{"compound": "Cu5Pt4Co3", "space_group": "P3m1", "method": "SevenNet-0 (machine-learned potential)", "remark": "without LO-TO splitting", "highest optical phonon frequency at Γ [cm⁻¹]": 245}
{"compound": "RhFeLa2Ge4", "space_group": "Amm2", "method": "MACE-MPA-0 (machine-learned potential)", "remark": "without LO-TO splitting", "highest optical phonon frequency at Γ [cm⁻¹]": 252}
{"compound": "C4Te6", "space_group": "P21/c", "system": "at 8 GPa", "method": "r²SCAN+D3(BJ)", "remark": "without LO-TO splitting", "highest optical phonon frequency at Γ [cm⁻¹]": 1440}
{"compound": "Al12PtNi", "space_group": "P-1", "method": "DFT-PBEsol", "remark": "without LO-TO splitting", "highest optical phonon frequency at Γ [cm⁻¹]": 362}
{"compound": "Zn2Rh3Ba", "space_group": "P6/mmm", "method": "DFT-HSE06", "remark": "without LO-TO splitting", "highest optical phonon frequency at Γ [cm⁻¹]": 261}
{"compound": "Mo2Ca2NO5", "space_group": "P4/mmm", "method": "MACE-MPA-0 (machine-learned potential)", "remark": "without LO-TO splitting", "highest optical phonon frequency at Γ [cm⁻¹]": 582}
{"compound": "FeCs2Se2O6", "space_group": "R-3m", "method": "MACE-MPA-0 (machine-learned potential)", "remark": "without LO-TO splitting", "highest optical phonon frequency at Γ [cm⁻¹]": 741}
{"compound": "Ca2RbCsAs2", "space_group": "P4mm", "method": "PET-OMat-S (machine-learned potential)", "remark": "without LO-TO splitting", "highest optical phonon frequency at Γ [cm⁻¹]": 208}